[PBEsol] In2PAs (Pmn21), (010) surface, 17.0 Å film: surface energy per unit area = 0.56 J/m2
[rSCAN] LaTaO4 (I41/a), (101) surface, 9.7 Å film (remark: doubtful: it includes the strain energy of another functional's geometry): surface energy per unit area = 1.05 J/m2